Computed values

Within rev-vdW-DF2 on r²SCAN+rVV10 geometries, one NO molecule in phosphosilicate glass with one P to eight Si (modelled as Si32P4O74) (at one cell's lowest site, centred 2.73 Å from the nearest atom of the undisturbed glass, closest contact N to O 2.63 Å) (remark: not checked against measurements; the glass is a bond-switching model; the search can miss sites where the gas takes an electron or reacts) is found to have an E_sol (vs. free gas, < 0 if bound) of -0.24 eV.
the Ru/o-Hf0.5Zr0.5O2/Ru stack in short circuit ((111)-oriented Pca2_1 film, (0001)-oriented metal) (6 cation planes thick, ordered alloy, hcp Ru strained to fit the film, abrupt single-domain model, polarization counted from cubic fluorite, with 1/2 H added for each outermost cation at its top interface, polarized away from the top interface, at the interface that the polarization points toward) was studied in r²SCAN+rVV10 (remark: not checked against measurements), where its d_int (last cation plane of the film to first plane of the electrode) equals 2.80 Å, its rumpling of the electrode's first atomic plane equals 0.16 Å, its Bader charge summed over the near half of the electrode, per interface area equals -0.75 e/nm², its average atoms-in-molecules (AIM) charge q(O) of the film's outermost oxygen equals -1.27 e and its maximum vertical offset Δz of the film's O from its outermost cations (positive toward the electrode) equals 0.80 Å.
Within ωB97M-V/SMD//B3LYP-D4, the Ge-Ge bond-breaking step in germanium etching by aqueous F⁻ (cluster model GeH(OH)2-GeH3) (3 added explicit waters, c(etchant) = 1 mol/L, along the associative path) (remark: this method missed its lab check; the change with temperature is unreliable; ωB97M-V's barriers for Ge and SiGe are far above those from measured etch rates) is found to have a maximum Gibbs energy rise from the reactants or any minimum to a later transition state at 80 °C of 126.2 kJ/mol and a log10(k_Eyring/s⁻¹) per bond at 80 °C with 1 mol/L etchant of -5.8.
an isolated slab with 5 metal-atom layers built from bulk Fm-3m HfO2 in the (111) orientation (at -3% biaxial strain, bare, held to its symmetry) was studied in r²SCAN+rVV10 (remark: not checked against measurements; keeps its phase only while its symmetry is held), where its average cation Bader charge in cation layer 1 from the surface (averaged over both surfaces) equals 2.68 e, its average cation Bader charge in cation layer 2 from the surface (averaged over both surfaces) equals 2.69 e and its average cation Bader charge in cation layer 3 from the surface (averaged over both surfaces) equals 2.69 e.
A silicon vacancy in zinc-blende Si0.5Ge0.5 (F-43m) (an ordered alloy, charge -2, spin 1, about C3v symmetry, nucleus: Si with 4 Ge at 2.40 to 2.41 Å, 6.22 Å from the atom with the most spin, mean of 6 alike) was studied in DD-PBE0 on HSE06 geometries (remark: the ground state is unsure), where its integrated spin magnetization in the atom's Voronoi volume equals 0.017 electrons.
An In atom (bonded to 6 O; 2.91 Å from the defect) at interstitial H (charge -1; as a hydroxyl; nearest metals Ga at 2.4 Å, In at 2.7 Å, Ga at 2.7 Å, In at 2.9 Å and Ga at 3.2 Å) in a-InGaZnO4 (cooling rate 3 K/ps) was studied in HSE06 on r²SCAN geometries (remark: such values missed their lab check, which had only other elements; a learned potential made the glass; it may ionize in a larger cell; metals trap two of the electrons, and in HSE06 such forms are almost never as stable as charge +1), where its C_Q(¹¹⁵In) equals 171 MHz.
Within r²SCAN-D4/SMD//B3LYP-D4 with 12 explicit outer waters, the reaction [Fe(H2O)6]³⁺ + C3H3NS ⇌ [Fe(C3H3NS)(H2O)5]³⁺ + H2O in aqueous solution (ligand, in any protonation state: thiazole) (remark: the same calculation in ωB97M-V/SMD missed its lab check; the method's mean absolute error on like measurements is 1.9 log units) is found to have a log stability constant (log₁₀ K) at 25 °C of 1.3.
Within DFT (r2SCAN), a Ga atom (bonded to 5 O; 3.06 Å from the defect) at an O vacancy holding one H (charge +1; as H on metal; the missing O was bonded to 3 Ga; nearest metals Ga at 1.8 Å, Ga at 2.0 Å, Ga at 2.2 Å, Ga at 3.1 Å and Zn at 3.1 Å) in amorphous In-Ga-Zn oxide (In:Ga:Zn = 1:4:1) (remark: such values missed their lab check; a learned potential made the glass) is found to have a C_Q(⁷¹Ga) of -19.4 MHz and a ηQ of 0.85.
Within HSE06 (relaxed in HSE06), nitrogen substituting for oxygen in amorphous indium zinc oxide with In:Zn = 5:1 (at an O site originally bonded to Zn at 2.04 Å, In at 2.27 Å, In at 2.32 Å, In at 2.43 Å, In at 2.53 Å) (remark: a learned potential made the glass; not checked against measurements, and a related check on crystals missed; the RPA puts such levels lower in energy; one site in one model) is found to have a transition level (−1/+1) below Ec of 0.35 eV.
Within RPBE on r²SCAN geometries, Cu_Ru substitutional defect in amorphous Ru80P20 (average over sites) (remark: not checked against measurements; a learned potential made the glass) is found to have a site-substitution energy against elemental bulk Cu and Ru of 0.30 eV.
Within a collision-limit estimate on CCSD(T)//PBE0-D3(BJ), the gas-phase reaction MgCp2(NH2Me) → MgCp2 + MeNH2 (remark: not checked against measurements) is found to have an upper-bound log10 k(p→∞) at 200 °C, with k in s⁻¹ of 12.4.
Within DFT (PBEsol), cubic intermetallic La4RuCd (F-43m) (r²SCAN geometry) is found to have a ρ₀ × λ, isotropic constant electron mean free path of 42.2 ×10⁻¹⁶ Ω m².
Interstitial platinum (Pt_i) diffusion in gallium nitride (GaN) (path: the lowest for long-range travel within one plane, charge 0) was studied in DFT (r2SCAN) (remark: not checked against measurements), where its lowest principal value of the migration dipole tensor, P_saddle − ⟨P_ground⟩ with the ground state averaged over its orientations (positive when it dilates the lattice) equals -5.1 eV, its middle principal value of the elastic dipole difference between the transition state and the orientational average of the ground state, positive for expansion equals -0.9 eV and its max. principal value of the migration dipole tensor, transition state minus orientational average of the ground state (> 0 for expansion) equals 9.9 eV.
the gas-phase dissociative electron attachment e⁻ + SiBr(NMe2) → SiBr⁻ + NMe2 was studied in ωB97M-V//ωB97X-D3(BJ) (remark: not checked against measurements), where its minimum energy thermochemically required for the reaction at 0 K equals 2.80 eV.
The reaction H(g) + H* → H2(g) (abstraction by a radical) at a surface C atom on H-covered diamond(001)-2×1 (1.01 nm² supercell) was studied in transition-state theory on ωB97M-V//r²SCAN+rVV10 (remark: r2SCAN+rVV10 missed its lab check on barriers), where its log10 of the rate in s⁻¹ per unoccupied site for gas-phase reactant at 1 Torr crossing the barrier at 700 °C equals 3.8, its log10 of the rate in s⁻¹ per unoccupied site for gas-phase reactant at 1 Torr crossing the barrier at 900 °C equals 4.1 and its log10 of the rate in s⁻¹ per unoccupied site for gas-phase reactant at 1 Torr crossing the barrier at 1100 °C equals 4.3.
Within hybrid DFT (HSE06), aluminum-site tantalum in α-Al2O3 (ground-state structure at each charge state q) (remark: not checked against measurements) is found to have a double donor level (+1/+2) above Ev of 4.42 eV, a rate of change with pressure of ET − EV for the (+2/+1) level of -2 meV/GPa and a pressure coefficient of the (+2/+1) transition level relative to the conduction band, as depth below the CBM of 53 meV/GPa.
Within LAK on r²SCAN geometries, an O atom (bonded to 4 In; to 3 In without the defect; 2.80 Å from the defect) at interstitial H (charge -1; as a hydroxyl; nearest metals Ga at 2.4 Å, In at 2.5 Å, Ga at 2.6 Å, In at 2.6 Å and In at 2.7 Å) in a-In-Ga-O (cation ratio In:Ga = 2:1) (remark: such values missed their lab check; a learned potential made the glass; metals trap two of the electrons, and in HSE06 such forms are almost never as stable as charge +1) is found to have a ¹⁷O QCC (C_Q) of -2.38 MHz.
Within LAK ΔSCF on r²SCAN geometries, an O atom (neighbours Ga at 1.86 Å (which has 4 O), Zn at 1.96 Å (3 O), Zn at 2.08 Å (4 O), In at 2.16 Å (5 O); 2.44 Å from the defect) at an O vacancy holding two H (charge 0; as two H on metals; the missing O was bonded to 2 In and 2 Zn; nearest metals Zn at 1.9 Å, In at 2.2 Å, Zn at 2.5 Å, In at 2.5 Å and Zn at 3.0 Å) in amorphous indium gallium zinc oxide with an atomic ratio of In:Ga:Zn = 3:1:1 (remark: not checked against measurements; a learned potential made the glass) is found to have a XPS chemical shift ΔEb of the O 1s level relative to its mean in the defect-free film of 0.82 eV.
Si(nPr)(OMe)3 adsorbed on amorphous Si2N2O with 1.7 NH2, 3.4 OH and 3.4 NH per nm² (adsorbed as the whole molecule, 0.85 per square nanometre) was studied in rev-vdW-DF2//r²SCAN+rVV10 (remark: not checked against measurements; one small patch, and a learned potential made the glass; the surface is metastable, as it has a lower form), where its E_slab+ads − E_slab − E_ads,free equals -0.83 eV.
Within r²SCAN+rVV10, trimethoxy(propyl)silane adsorbed on hydroxylated m-ZrO2(-111) surface (4.5 bridging OH/nm²) (surface cell area 1.33 nm²) (remark: not checked against measurements; includes a rearrangement of the surface) is found to have a molecular ΔE_ads (negative for binding) of -2.24 eV.
an isolated neutral Se–Hf atom pair (interaction energy as a fraction of the bare internuclear repulsion, lowest state identified) was studied in scalar-relativistic r²SCAN (remark: not checked against measurements; lacks spin-orbit coupling, which matters here), where its screening function χ at an internuclear separation of 1 Å equals 0.00542, its screening function χ at an internuclear separation of 1.1 Å equals 0.00379, its screening function χ at an internuclear separation of 1.2 Å equals 0.00265, its screening function χ at an internuclear separation of 1.3 Å equals 0.00186, its screening function χ at an internuclear separation of 1.4 Å equals 0.00127 and its screening function χ at an internuclear separation of 1.5 Å equals 0.000811.
Nickel diffusing by the vacancy mechanism in trigonal tantalum nitride (Ta2N) (P-31m) (substitutional on the Ta site, paired with a Ta vacancy, chemical potentials limited by the elemental phases or spontaneous vacancy formation, competing compounds neglected) was studied in RPBE on r²SCAN geometries (remark: the same calculation in r2SCAN missed its lab check; diffusion in real samples may be far faster), where its Ea for diffusion, equilibrium cv, Ta-rich equals 5.00 eV and its Ea for diffusion, equilibrium cv, N-rich equals 3.83 eV.
Within LAK + Boltzmann transport with a constant mean free path, orthorhombic intermetallic CaSn (Cmcm) (crystal structure from r2SCAN, cell edges c, a, b in order of increasing length) (remark: not checked against measurements) is found to have a transverse orbital magnetoresistance ratio averaged over three axes for field times mean free path of 100 T nm of 0.66 %, a transverse orbital magnetoresistance ratio averaged over three axes for field times mean free path of 1000 T nm of 26 %, an orbital magnetoresistance with field parallel to current (average of three axes, B times mean free path = 100 T nm) of 0.17 % and an orbital magnetoresistance with field parallel to current (average of three axes, B times mean free path = 1000 T nm) of 4.8 %.
Within HSE06 ΔSCF on r²SCAN+rVV10 geometries, a C atom (in a molecule with no bond to the surface; bonded to 3 H and C) of intact adsorbed EtOH on amorphous SiO2 surface with OH at an areal density of 4.1 nm⁻² (adsorption density 0.69 nm⁻²) (remark: not checked against measurements; one small patch, and a learned potential made the glass; the surface is metastable, as it has a lower form) is found to have a core-level C 1s binding-energy shift (relative to C bonded to 3 H and C in gaseous EtOH) of -0.46 eV.
The etch step *Rh + *O → RhO(g) (the Rh is an adatom, and takes O from the terrace) on Rh(111) with 1.0 O per nm² on its terrace (0.99 nm² cell) was studied in rev-vdW-DF2//r²SCAN+rVV10 (remark: not checked against measurements; its electronic state is in doubt; r2SCAN+rVV10's magnetism here may be an artefact), where its barrier height equals 0.35 eV and its ETS − E_products(ads) equals 0.14 eV.
the gas-phase dissociation InMe2(CF3) → InMe(CF3) + CH3 was studied in B2GP-PLYP-D3(BJ)//ωB97X-D3(BJ) (remark: not checked against measurements), where its dissociation energy at 0 K equals 2.65 eV.
the reaction MoCpN* → Mo(Cp)* + N* on Mo(110) was studied in harmonic transition-state theory on rev-vdW-DF2 (remark: this method missed its lab check on barriers), where its log10(k1/s⁻¹), forward step, T = 200 °C equals 2.7, its log10(k1/s⁻¹), forward step, T = 300 °C equals 4.6, its log10(k1/s⁻¹), forward step, T = 400 °C equals 5.8 and its log₁₀(k_−1/s⁻¹), reverse step, per site with θ = 1 for each reacting adsorbate, T = 300 °C equals 7.3.
Within detailed balance with unit sticking on r²SCAN+rVV10//rev-vdW-DF2, MoBr3 adspecies on the Si termination of tetragonal MoSi2(112) (remark: the same calculation in rev-vdW-DF2 missed its lab check on binding energies) is found to have a log10 of the desorption rate constant in s⁻¹ at 200 °C of -34.6, a log10 of the desorption rate constant in s⁻¹ at 300 °C of -25.4 and a log10 of the desorption rate constant in s⁻¹ at 400 °C of -18.9.
an extra Ga atom in amorphous AlN (Fermi level at mid-gap) was studied in DD-PBE0 on r²SCAN geometries (remark: not checked against measurements; a learned potential made the glass), where its ground-state charge state equals 1 e.
Within ωB97M-V/SMD//B3LYP-D4, the Si-N cleavage reaction in silicon nitride wet etching by aqueous OH⁻ (model cluster Si(OH)3-NH2) (no further explicit waters, etchant at 1 mol/L, associative path) (remark: this method missed its lab check; with so few waters the separated reactants lie too high, so the etchant seems too reactive; ωB97M-V's Si-N barriers are far below those from measured etch rates) is found to have a ΔG‡ component at 25 °C from the electronic energy in vacuum of 165.1 kJ/mol, a continuum solvation contribution to the Gibbs energy of activation at 25 °C of -95.2 kJ/mol, a ΔZPVE term in ΔG‡ (25 °C) of 8.5 kJ/mol, a thermal correction to ΔH‡ at 25 °C (ZPE not included) of -4.8 kJ/mol and an entropic component of the activation free energy (−TΔS, 25 °C) of 11.5 kJ/mol.
Within ωB97X-D3(BJ), gaseous VOF⁺ (doublet, cation of: fluorooxovanadium) is found to have a charge on the V atom from Hirshfeld population analysis (HPA) of 1.27 e, a charge on the O atom from Hirshfeld population analysis (HPA) of -0.13 e, a charge on the F atom from Hirshfeld population analysis (HPA) of -0.15 e, a Hirshfeld atomic spin population of vanadium of 1.07, a Hirshfeld atomic spin population of oxygen of -0.12 and a Hirshfeld atomic spin population of fluorine of 0.05.
Within ωB97M(2) with measured sublimation enthalpies and rev-vdW-DF2's formation energy of the solid, the reaction 2 Co(CH2CHCH2)(CO)3(g) + 9 AlH3(N(CH3)3)(g) → Co2Al9(s) + 9 N(CH3)3(g) + 2 CH3CHCH2(g) + 6 CO(g) + 25/2 H2(g) (remark: the same calculation in ωB97M-V missed its lab check) is found to have a ΔH_rxn(298 K) of 4.54 eV.